Fe$_{4}$GeNi$_{2}$Si (P-4m2) / r²SCAN (remark: metallic, and in good metals electrons carry most of the heat) / bulk modulus divided by modulus of rigidity: 2.34 / P-wave velocity V$_{P}$: 6.24 km/s / transverse sound velocity: 3.26 km/s / mean sound speed: 3.64 km/s / Debye temperature: 481 K / amorphous limit of the lattice thermal conductivity: 1.4 W/(m·K)
Ga$_{2}$N$_{2}$NbTi$_{3}$ (P3m1) / r²SCAN (remark: metallic, and in good metals electrons carry most of the heat) / bulk modulus divided by modulus of rigidity: 1.58 / P-wave velocity V$_{P}$: 7.20 km/s / transverse sound velocity: 4.22 km/s / mean sound speed: 4.68 km/s / Debye temperature: 590 K / amorphous limit of the lattice thermal conductivity: 1.6 W/(m·K)
Ni2Cu (I4/mmm) / r²SCAN (remark: metallic, and in good metals electrons carry most of the heat) / bulk modulus divided by modulus of rigidity: 2.28 / P-wave velocity V$_{P}$: 5.82 km/s / transverse sound velocity: 3.06 km/s / mean sound speed: 3.42 km/s / Debye temperature: 461 K / amorphous limit of the lattice thermal conductivity: 1.4 W/(m·K)
La2RuPt3Ge4 (P-4m2) / r²SCAN (remark: metallic, and in good metals electrons carry most of the heat) / bulk modulus divided by modulus of rigidity: 2.32 / P-wave velocity V$_{P}$: 4.55 km/s / transverse sound velocity: 2.38 km/s / mean sound speed: 2.66 km/s / Debye temperature: 296 K / amorphous limit of the lattice thermal conductivity: 0.72 W/(m·K)
MnP$_{2}$SrV (I-4m2) / r²SCAN (remark: metallic, and in good metals electrons carry most of the heat) / bulk modulus divided by modulus of rigidity: 1.74 / P-wave velocity V$_{P}$: 5.05 km/s / transverse sound velocity: 2.88 km/s / mean sound speed: 3.20 km/s / Debye temperature: 355 K / amorphous limit of the lattice thermal conductivity: 0.84 W/(m·K)
Ba$_{3}$Bi$_{2}$S$_{7}$ (C2/m) / r²SCAN+rVV10 / bulk modulus divided by modulus of rigidity: 1.79 / P-wave velocity V$_{P}$: 3.54 km/s / transverse sound velocity: 2.00 km/s / mean sound speed: 2.22 km/s / Debye temperature: 216 K / amorphous limit of the lattice thermal conductivity: 0.45 W/(m·K)
CdCsLaTe$_{3}$ (Cmcm) / r²SCAN+rVV10 / bulk modulus divided by modulus of rigidity: 1.67 / P-wave velocity V$_{P}$: 2.56 km/s / transverse sound velocity: 1.47 km/s / mean sound speed: 1.64 km/s / Debye temperature: 143 K / amorphous limit of the lattice thermal conductivity: 0.26 W/(m·K)
Tl3FeCl5 (I422) / r²SCAN+U+rVV10 / bulk modulus divided by modulus of rigidity: 2.34 / P-wave velocity V$_{P}$: 2.56 km/s / transverse sound velocity: 1.34 km/s / mean sound speed: 1.49 km/s / Debye temperature: 147 K / amorphous limit of the lattice thermal conductivity: 0.32 W/(m·K)
FeP4 (C2221) / r²SCAN / bulk modulus divided by modulus of rigidity: 1.12 / P-wave velocity V$_{P}$: 8.71 km/s / transverse sound velocity: 5.57 km/s / mean sound speed: 6.12 km/s / Debye temperature: 754 K / amorphous limit of the lattice thermal conductivity: 1.9 W/(m·K)
In$_{4}$NiPd$_{2}$Sr (R-3m) / r²SCAN (remark: metallic, and in good metals electrons carry most of the heat) / bulk modulus divided by modulus of rigidity: 2.26 / P-wave velocity V$_{P}$: 3.65 km/s / transverse sound velocity: 1.92 km/s / mean sound speed: 2.15 km/s / Debye temperature: 229 K / amorphous limit of the lattice thermal conductivity: 0.54 W/(m·K)
BCCa$_{3}$Cl$_{2}$N (Pnma) / r²SCAN / bulk modulus divided by modulus of rigidity: 2.25 / P-wave velocity V$_{P}$: 6.09 km/s / transverse sound velocity: 3.22 km/s / mean sound speed: 3.59 km/s / Debye temperature: 404 K / amorphous limit of the lattice thermal conductivity: 0.99 W/(m·K)
MgScHf2N4 (Imma) / r²SCAN (remark: metallic, and in good metals electrons carry most of the heat) / bulk modulus divided by modulus of rigidity: 1.31 / P-wave velocity V$_{P}$: 7.13 km/s / transverse sound velocity: 4.39 km/s / mean sound speed: 4.84 km/s / Debye temperature: 642 K / amorphous limit of the lattice thermal conductivity: 1.8 W/(m·K)
Cu5Mn2O10 (P-1) / r²SCAN+U / bulk modulus divided by modulus of rigidity: 1.79 / P-wave velocity V$_{P}$: 4.90 km/s / transverse sound velocity: 2.77 km/s / mean sound speed: 3.08 km/s / Debye temperature: 405 K / amorphous limit of the lattice thermal conductivity: 1.1 W/(m·K)
orthorhombic BaNb$_{2}$O$_{6}$ (C222$_{1}$) / r²SCAN / bulk modulus divided by modulus of rigidity: 1.64 / P-wave velocity V$_{P}$: 5.60 km/s / transverse sound velocity: 3.25 km/s / mean sound speed: 3.61 km/s / Debye temperature: 448 K / amorphous limit of the lattice thermal conductivity: 1.2 W/(m·K)
ClO$_{3}$Rb (R3m) / r²SCAN / bulk modulus divided by modulus of rigidity: 1.77 / P-wave velocity V$_{P}$: 3.32 km/s / transverse sound velocity: 1.88 km/s / mean sound speed: 2.10 km/s / Debye temperature: 241 K / amorphous limit of the lattice thermal conductivity: 0.59 W/(m·K)
Fe$_{2}$MoPt$_{3}$ (P4/mmm) / r²SCAN (remark: metallic, and in good metals electrons carry most of the heat) / bulk modulus divided by modulus of rigidity: 1.99 / P-wave velocity V$_{P}$: 5.09 km/s / transverse sound velocity: 2.79 km/s / mean sound speed: 3.11 km/s / Debye temperature: 382 K / amorphous limit of the lattice thermal conductivity: 1.0 W/(m·K)
VNi2Pd (I4/mmm) / r²SCAN (remark: metallic, and in good metals electrons carry most of the heat) / bulk modulus divided by modulus of rigidity: 2.42 / P-wave velocity V$_{P}$: 5.93 km/s / transverse sound velocity: 3.06 km/s / mean sound speed: 3.43 km/s / Debye temperature: 445 K / amorphous limit of the lattice thermal conductivity: 1.3 W/(m·K)
Ag$_{2}$S$_{3}$SnTeZn (Cm) / r²SCAN+rVV10 / bulk modulus divided by modulus of rigidity: 3.60 / P-wave velocity V$_{P}$: 3.87 km/s / transverse sound velocity: 1.74 km/s / mean sound speed: 1.97 km/s / Debye temperature: 202 K / amorphous limit of the lattice thermal conductivity: 0.49 W/(m·K)
C$_{7}$H$_{4}$AgNO$_{2}$S$_{2}$ (P2$_{1}$/c) / r²SCAN+rVV10 / bulk modulus divided by modulus of rigidity: 2.81 / P-wave velocity V$_{P}$: 3.19 km/s / transverse sound velocity: 1.57 km/s / mean sound speed: 1.76 km/s / Debye temperature: 230 K / amorphous limit of the lattice thermal conductivity: 0.68 W/(m·K)
Ca2Ta2O7 (C2/m) / r²SCAN / bulk modulus divided by modulus of rigidity: 2.99 / P-wave velocity V$_{P}$: 5.18 km/s / transverse sound velocity: 2.49 km/s / mean sound speed: 2.80 km/s / Debye temperature: 330 K / amorphous limit of the lattice thermal conductivity: 0.89 W/(m·K)
LaPS$_{4}$ (P2$_{1}$/m) / r²SCAN+rVV10 / bulk modulus divided by modulus of rigidity: 2.19 / P-wave velocity V$_{P}$: 3.39 km/s / transverse sound velocity: 1.80 km/s / mean sound speed: 2.02 km/s / Debye temperature: 205 K / amorphous limit of the lattice thermal conductivity: 0.45 W/(m·K)
CoGeV$_{6}$ (Pm-3) / r²SCAN (remark: metallic, and in good metals electrons carry most of the heat) / bulk modulus divided by modulus of rigidity: 2.05 / P-wave velocity V$_{P}$: 6.78 km/s / transverse sound velocity: 3.68 km/s / mean sound speed: 4.11 km/s / Debye temperature: 522 K / amorphous limit of the lattice thermal conductivity: 1.4 W/(m·K)
IrRh$_{4}$Zn (Pmmm) / r²SCAN (remark: metallic, and in good metals electrons carry most of the heat) / bulk modulus divided by modulus of rigidity: 2.14 / P-wave velocity V$_{P}$: 5.63 km/s / transverse sound velocity: 3.02 km/s / mean sound speed: 3.37 km/s / Debye temperature: 419 K / amorphous limit of the lattice thermal conductivity: 1.1 W/(m·K)
Mn3Fe2Ti(PO4)6 (P1) / r²SCAN+U / bulk modulus divided by modulus of rigidity: 2.40 / P-wave velocity V$_{P}$: 7.80 km/s / transverse sound velocity: 4.03 km/s / mean sound speed: 4.52 km/s / Debye temperature: 587 K / amorphous limit of the lattice thermal conductivity: 1.7 W/(m·K)
Pt$_{5}$Sc$_{4}$Sr (P4/mmm) / r²SCAN (remark: metallic, and in good metals electrons carry most of the heat) / bulk modulus divided by modulus of rigidity: 2.71 / P-wave velocity V$_{P}$: 4.06 km/s / transverse sound velocity: 2.02 km/s / mean sound speed: 2.26 km/s / Debye temperature: 253 K / amorphous limit of the lattice thermal conductivity: 0.63 W/(m·K)
La$_{6}$S$_{3}$Se$_{2}$Si (C2/m) / r²SCAN+rVV10 (remark: metallic, and in good metals electrons carry most of the heat) / bulk modulus divided by modulus of rigidity: 1.84 / P-wave velocity V$_{P}$: 4.83 km/s / transverse sound velocity: 2.71 km/s / mean sound speed: 3.01 km/s / Debye temperature: 299 K / amorphous limit of the lattice thermal conductivity: 0.63 W/(m·K)
CaP4O11 (P21/c) / r²SCAN / bulk modulus divided by modulus of rigidity: 1.41 / P-wave velocity V$_{P}$: 5.08 km/s / transverse sound velocity: 3.07 km/s / mean sound speed: 3.39 km/s / Debye temperature: 408 K / amorphous limit of the lattice thermal conductivity: 1.0 W/(m·K)
CdHg$_{4}$Se$_{5}$ (I-4m2) / r²SCAN+rVV10 / bulk modulus divided by modulus of rigidity: 4.05 / P-wave velocity V$_{P}$: 3.02 km/s / transverse sound velocity: 1.30 km/s / mean sound speed: 1.47 km/s / Debye temperature: 143 K / amorphous limit of the lattice thermal conductivity: 0.33 W/(m·K)
Cu$_{5}$O$_{18}$Te$_{3}$Zn$_{4}$ (C2/c) / r²SCAN / bulk modulus divided by modulus of rigidity: 3.36 / P-wave velocity V$_{P}$: 5.52 km/s / transverse sound velocity: 2.55 km/s / mean sound speed: 2.87 km/s / Debye temperature: 382 K / amorphous limit of the lattice thermal conductivity: 1.2 W/(m·K)
EuO$_{4}$Sb (P2$_{1}$/c) / r²SCAN / bulk modulus divided by modulus of rigidity: 2.30 / P-wave velocity V$_{P}$: 5.78 km/s / transverse sound velocity: 3.03 km/s / mean sound speed: 3.39 km/s / Debye temperature: 430 K / amorphous limit of the lattice thermal conductivity: 1.2 W/(m·K)
N$_{3}$Sr$_{3}$Ta (P6$_{3}$/m) / r²SCAN / bulk modulus divided by modulus of rigidity: 2.95 / P-wave velocity V$_{P}$: 4.11 km/s / transverse sound velocity: 1.98 km/s / mean sound speed: 2.23 km/s / Debye temperature: 240 K / amorphous limit of the lattice thermal conductivity: 0.59 W/(m·K)
eta-CFe$_{3}$W$_{3}$ / r²SCAN (remark: metallic, and in good metals electrons carry most of the heat) / bulk modulus divided by modulus of rigidity: 1.92 / P-wave velocity V$_{P}$: 5.56 km/s / transverse sound velocity: 3.08 km/s / mean sound speed: 3.44 km/s / Debye temperature: 441 K / amorphous limit of the lattice thermal conductivity: 1.2 W/(m·K)